## stepped Au(100) surface with a single Sn adatom at a close-packed step
GGA-PBEsol results
energy at the step's foot relative to the terrace: -0.044 eV

## stepped Pt(100) surface with a single Mg adatom at a close-packed step
r2SCAN+rVV10 results
remark: the program warned about an electronic state
energy at the step's foot relative to the terrace: -0.332 eV